Calculated properties

crystal; space group; case; theory; remark; result
beta-Ga₂O₃; -; Br at the O position (Br_O), threefold-coordinated O site with two octahedral Ga neighbors, charge state +1, free-carrier scattering neglected, defect concentration 1×10²⁰ cm⁻³, directionally averaged; HSE06 (partly with r2SCAN force constants) + T-matrix and Boltzmann transport; "the same calculation in r2SCAN missed its lab check on dopants that give free carriers; the defect's scattering is probably a little low"; "k_L (T = 200 K) 20.7 W/(m K); k_L (T = 400 K) 10.2 W/(m K); k_L (T = 600 K) 6.93 W/(m K)"
amorphous In-Ga oxide (In:Ga = 2:1); -; O atom (bonded to 2 In and 1 Ga at 1.84 to 2.21 Å), defect-free, quenched sample 5; HSE06 on r2SCAN geometries; "such values missed their lab check; a learned potential made the glass"; ¹⁷O quadrupolar coupling constant C_Q 5.66 MHz
h-BN; No. 194; Al at the B position adjacent to a N-site vacancy (Al_B–V_N), at the measured lattice, charge 0, spin 1/2, about C2 symmetry, nucleus: Al with 2 N at 1.79 Å, part of the defect, 2.19 Å from the atom with the most spin; r2SCAN on HSE06 geometries; -; "²⁷Al quadrupolar coupling constant 32.4 MHz; Voronoi atomic spin population ρ 0.116 electrons"
Cu2Al3; P-3m1; free-standing 1.22 nm diameter [0001] nanowire, 40 atoms per repeat, as Al24Cu16, 300 K, current along the wire; PBEsol on rescaled r2SCAN geometries; not checked against measurements; "conductance in the ballistic limit (Fermi energy shifted by -0.2 eV) 6.86 G₀; conductance in the ballistic limit (Fermi energy shifted by -0.1 eV) 6.94 G₀; conductance in the ballistic limit (Fermi energy shifted by +0.1 eV) 5.26 G₀; conductance in the ballistic limit (Fermi energy shifted by +0.2 eV) 7.26 G₀"
a single Cu adatom on Ta(110) with Cr in a quarter of its top layer; -; -; RPBE; "not checked against measurements; the added element's arrangement is assumed"; "adatom migration barrier for hopping in the most favorable direction 0.498 eV; E_exch, barrier for swapping with a top-layer atom 1.465 eV"
MoS₂; -; recoiling Mo atom, 2H, PKA with 6 S neighbours, 150 atoms, T = 0 K, r2SCAN+rVV10 lattice, direction [-0.32 1 -0.68 -0.47], 16° from the closest bond vector, passing 0.7 Å from the S atom 2.3 Å ahead, one run with E_PKA = 22.6 eV; PBEsol on r2SCAN geometries; not checked against measurements; stored energy E_stored of the displacement damage after structural relaxation 5.55 eV
loss of one O atom from adsorbed CH₃O to the Ir(100) surface, leaving CH₃* and O*; -; -; RPBE//rev-vdW-DF2; not checked against measurements; surface reaction energy ΔE, each adsorbate in its own cell -0.10 eV
acid hydrolysis of the Si–Br bond in Si(SiH₃)₃–Br (a cluster model of halogen-etched silicon) by H₃O⁺ in aqueous solution; -; plus 3 explicit H2O, etchant conc. 1 M, proceeding associatively; LC-ωPBE-D3(BJ)/SMD//B3LYP-D4; "this method missed its lab check; rough, as its top isn't a saddle; probably too high, as the hydronium must stay beside the bond"; log10(k_Eyring/s⁻¹) per bond at 25 °C with 1 mol/L etchant -2.5